DFT results

Compound; Symmetry; Case; Method; Remark; Surface energy [J/m²]; experiment
K4 P2 Zn1 (112̄0); R3̄m; 14.1 Å thick film; LAK; doubtful: it includes the strain energy of another functional's geometry; 0.4; -
rock salt indium arsenide (001); Fm3̄m; 14.1 Å thick film; PW91; -; 0.4; InAs (F-43m): surface energy 0.43 J/m² (single crystal, (110) face, indentation)
Cd1 Mn1 Te2 (112̄0); P3m1; 4.5 Å thick film; MACE-MPA-0 (machine-learned potential); not the ground state; 0.2; -
cubic tin telluride (001); -; 19.2 Å thick film; SCAN; doubtful: it includes the strain energy of another functional's geometry; 0.2; -
Al2 N1 P1 (112̄0); P3m1; 8.7 Å thick film; PET-OMat-S (machine-learned potential); -; 0.3; -
rock-salt ZrN; Fm-3m; (110) surface, 9.7 Å film; PBEsol; doubtful: it includes the strain energy of another functional's geometry; 2.8; -
C1 Ge1 Si1 Sn1 (112̄0); R3m; 9.3 Å thick film; SevenNet-l3i5 (machine-learned potential); -; 0.9; -
Au1 Co1 Si2 (100); Pmn2₁; 7.0 Å thick film; PBE; -; 1.3; -
FeSi-type PtGa (110); -; 6.9 Å thick film; PBEsol; -; 1.3; -
CsCl-type RuTi (110); -; 12.9 Å thick film; PBEsol; -; 2.8; -
half-Heusler HfPtGe (110); -; 4.3 Å thick film; PET-MAD-S 1.6 (machine-learned potential); -; 2.0; -
As1 Cd1 Cs4 P1 (112̄0); R3m; 12.4 Å thick film; PBEsol; -; 0.2; -
L12 Pd3Fe; Pm-3m; (111) surface, 8.8 Å film; PBE; doubtful: it includes the strain energy of another functional's geometry; 1.5; -
Al3 Ni1 Pt1 (112̄0); P3m1; 8.3 Å thick film; LDA; doubtful: it includes the strain energy of another functional's geometry; 1.8; -
rutile-type zirconia (001); -; 9.7 Å thick film; PBEsol; -; 1.7; ZrO2 (amorphous): mean surface energy 0.5 J/m² (surface in air, drop solution calorimetry)
Ge1 Si3 Ti2 (100); C2; 4.2 Å thick film; RPBE; doubtful: it includes the strain energy of another functional's geometry; 1.4; -
niobium phosphide (NbP); I4₁md; (110)-oriented surface, 8.3 Å thick film; PW91; doubtful: it includes the strain energy of another functional's geometry; 2.2; -
AlN; F-43m; (110) surface, 9.3 Å film; PBE; -; 2.2; -
In2SeS; Pmn21; (100) surface, 4.1 Å film; PBE; -; 0.2; -
TeSe; P4/mmm; (110) surface, 11.6 Å film; PBE+D4; -; 0.4; -
Ag1 Li2 Pd1 (110); Fm3̄m; 4.2 Å thick film; PET-OMat-S (machine-learned potential); -; 0.7; -
B1 sodium fluoride (001); -; 7.0 Å thick film; SevenNet-l3i5 (machine-learned potential); -; 0.3; -
Cu3Sn; P63/mmc; (0001) surface, 4.2 Å film; PET-MAD-S 1.6 (machine-learned potential); -; 1.1; -
cristobalite-like germanium diselenide (110); I4̄2d; 10.2 Å thick film; PET-OMat-S (machine-learned potential); -; 0.4; -